famatinite Cu$_3$SbS$_4$ (I$\bar{4}$2m) | Meep, on r2SCAN | wire-grid extinction ratio at 365 nm: 18.8 dB | wire-grid transmittance at 365 nm: 69 %
LiTa$_3$B$_8$ (P6/mmm), element: Li | r2SCAN, harmonic | root-mean-square displacement of Li along one axis at 298 K by r2SCAN: 0.118 Å